DFT results

r2SCAN gives ordered Sn0.5Si0.5As [I-42d] a formation energy of 0.10 eV per atom.

PBEsol gives A15 Mo3Si [Pm-3n] (-1.5% biaxial strain in the (001) plane) (remark: doubtful) a density of states within about 0.2 eV of the Fermi level of 0.486 states/eV per atom.